First-principles data

Formula  System  Method  Remark  Transition level above valence band of amorphous InGa3Zn2O8 (0/-2) [eV]
interstitial O near the a-Al<sub>2</sub>O<sub>3</sub>/a-InGa<sub>3</sub>Zn<sub>2</sub>O<sub>8</sub> interface  0.9 Å into the amorphous InGa3Zn2O8 from interface 2, bonded to 1 Al + 1 Ga + 1 O at charge +2, bonded to 1 Ga + 1 In + 1 Zn at charge -2  TASK  one site in one model; the glass itself may hold the carrier; includes a wider rearrangement of the stack; the defect moves or rebonds away from this site; not converged with the cell's size; its depth differs with its charge; the same calculation in HSE06 missed its lab check  0.45